Computed values

Y2Sc3GaN6 in C2/m, No. 12, (100) surface, 13.7 Å thick; vdW-DF2; theoretical band-gap energy 0.49 eV
Ti3Mo2 in R-3m, (0001) surface, 4.6 Å film; WC; vacuum work function 3.17 eV
BaPb2F5I in P4/nmm; r2SCAN; theoretical band-gap energy 3.50 eV
MgInAl in P4/nmm; PBEsol+SOC; DOS within ~0.2 eV of E_F 0.476 states/eV per atom
RbK2H2F in I4/mmm, No. 139, (110) surface, 11.2 Å thick; r2SCAN; electron affinity 0.35 eV
NaHF2 in R-3m, Pb substituting for Na, 1 in 8; r2SCAN; c-axis length 13.31 Å; mean dopant-site bond length (CN = 6) 2.609 Å; relative change in mean atomic volume 9.053 %
Ir7Rh3 in C2/m, No. 12; OFR2; DOS within ~0.2 eV of E_F 1.033 states/eV per atom
MgHg3STe3 in Amm2, No. 38; HSE06; volume per atom 32.4 A^3/atom
SrCaAg4Ge2S8 in P222, No. 16; PBEsol; theoretical band-gap energy 0.21 eV
CuInCl4 in I-4, No. 82; DD-r²SCANH; theoretical E_gap (HOMO-LUMO) 4.063 eV
SrLaAuGe in F-43m, No. 216; PBEsol (remark: without LO-TO splitting); highest optical phonon frequency at Γ 136 cm⁻¹
Ba4MnTaO8 in Cmmm, No. 65; HSE06; theoretical maximum bandgap in the neighbourhood of the Fermi energy 2.572 eV; theoretical E_gap (HOMO-LUMO) 2.572 eV; highest spin moment of any atom 3.787 μ_B
HfTiNbPd in P4mm, (110) surface, 4.6 Å film; MVS; vacuum work function 4.00 eV
ScPt, film, in (110) orientation,, t ≈ 14 Å, outermost Pt atoms replaced with Pd; PBEsol; DOS within ~0.2 eV of E_F 0.619 states/eV per atom
Pd4Cd2Ag3 in Immm, No. 71; r2SCAN; volume per atom 16.7 A^3/atom
KCeSe4 in P4/nbm, No. 125; EV93; net spin moment 0.17 Bohr magnetons per atom